Simulation summary

a Si dangling bond (backed by two Si and one Ge) near the interface of HfO2/SiO2 on Si0.75Ge0.25(001) strained to Si, 0.4 Å into the Si0.75Ge0.25 from interface 1, the upper (001) face of Si0.75Ge0.25 against SiO2, total charge 0, reaction: among the atoms of Si• + HF, a step that breaks Ge-Si, Hf-F and O-H and forms Si-F and Si-H by RPBE (remark: one path at one site in one model; not checked against measurements) -> E_IS relative to neutral DB + HF(g) -1.36 eV, final-state energy relative to the isolated neutral dangling bond and gas-phase HF -0.61 eV, E(separated products) − E(separated reactants) 0.43 eV
Ga dangling bond (two As and one O neighbours) near the interface of Al2O3 on Ga-terminated GaAs(001), 0.5 Å into the GaAs from interface 2, the lower cation-terminated (001) face of GaAs against Al2O3, total charge 0, reaction: Ga• + HF → Ga-F + H by DFT-HSE06 (remark: one path at one site in one model; the released atom ends up bonded, not free; not checked against measurements) -> E_IS relative to neutral DB + HF(g) 0.26 eV, ΔE_TS vs. DB⁰ + HF(g) 0.35 eV, final-state energy relative to the isolated neutral dangling bond and gas-phase HF -1.05 eV, E(separated products) − E(separated reactants) 0.51 eV
Ge DB backed by three Ge atoms near the Ge(001)/GeO2 interface, 0.9 Å into the Ge from interface 1, total charge 0, reaction: Ge• + HF → Ge-F + H by r²SCAN+rVV10 (remark: one path at one site in one model; may include a change elsewhere in the stack; not checked against measurements) -> E_IS relative to neutral DB + HF(g) -0.48 eV, E(separated products) − E(separated reactants) 1.50 eV
dangling bond on an In atom bonded to two As and one O, close to the interface of In-terminated InAs(001) with HfO2, 0.3 Å into the InAs from interface 1, the upper cation-terminated (001) face of InAs against HfO2, total charge 0, reaction: In• + HF → In-F + H by HISS (remark: one path at one site in one model; the start was held apart, and is no minimum; the released atom ends up bonded, not free; the path dips below its start; not checked against measurements) -> E_IS relative to neutral DB + HF(g) 0.00 eV
•Ga≡N3 defect near the Al2O3/Al0.25Ga0.75N(0001) interface, 0.9 Å into the Al0.25Ga0.75N from interface 1, the Ga face, (0001), of Al0.25Ga0.75N against Al2O3, total charge 0, reaction: Ga• + HF → Ga-F + H by r²SCAN+rVV10 (remark: one path at one site in one model; the released atom ends up bonded, not free; the reactants have a lower arrangement; not checked against measurements) -> E_IS relative to neutral DB + HF(g) 0.06 eV
•Si≡C3 defect near the Al2O3/4H-SiC(0001) interface, 0.8 Å into the 4H-SiC from interface 1, the Si face, (0001), of 4H-SiC against Al2O3, total charge 0, reaction: Si• + HF → Si-F + H by HISS (remark: one path at one site in one model; not checked against measurements) -> E_IS relative to neutral DB + HF(g) -0.35 eV, final-state energy relative to the isolated neutral dangling bond and gas-phase HF -0.09 eV, E(separated products) − E(separated reactants) -0.74 eV
trivalent Si center back-bonded to two N atoms and one O atom near the Si(001)/Si4O5N2 interface, 1.9 Å into the amorphous Si4O5N2 from interface 1, total charge 0, reaction: Si• + HF → Si-F + H by LC-ωPBE (remark: one path at one site in one model; the bonds that change differ from those named; the released atom ends up bonded, not free; may include a change elsewhere in the stack; not checked against measurements) -> E_IS relative to neutral DB + HF(g) -0.24 eV, ΔE_TS vs. DB⁰ + HF(g) 0.81 eV, E(separated products) − E(separated reactants) -0.87 eV
SiO2 on Si0.75Ge0.25(110) strained to Si, Si dangling bond (backed by three Si, a centre of the Pb family) near the interface, 0.9 Å into the Si0.75Ge0.25 from interface 1, total charge 0, reaction: Si• + HF → Si-F + H by HISS (remark: one path at one site in one model; the released atom ends up bonded, not free; not checked against measurements) -> E_IS relative to neutral DB + HF(g) 0.10 eV, ΔE_TS vs. DB⁰ + HF(g) 1.29 eV, final-state energy relative to the isolated neutral dangling bond and gas-phase HF 0.04 eV, E(separated products) − E(separated reactants) 0.23 eV
a Si dangling bond (backed by three Si) near the interface of HfO2 on Si(001), 0.6 Å into the Si from interface 1, the upper (001) face of Si against HfO2, total charge 0, reaction: among the atoms of Si• + HF, a step that breaks Si-Si, Hf-F and O-H and forms Si-F, Si-H and O-Hf by LC-ωPBE (remark: one path at one site in one model; an end point may not be fully relaxed; not checked against measurements) -> E_IS relative to neutral DB + HF(g) -0.82 eV, E(separated products) − E(separated reactants) 0.44 eV
a Si dangling bond (backed by two O and one Si) near the interface of SiO2 on Si(110), 1.4 Å into the amorphous SiO2 from interface 1, total charge 0, reaction: Si• + HF → Si-F + H by HISS (remark: one path at one site in one model; the released atom ends up bonded, not free; not checked against measurements) -> E_IS relative to neutral DB + HF(g) 0.01 eV, final-state energy relative to the isolated neutral dangling bond and gas-phase HF -1.15 eV, E(separated products) − E(separated reactants) -0.74 eV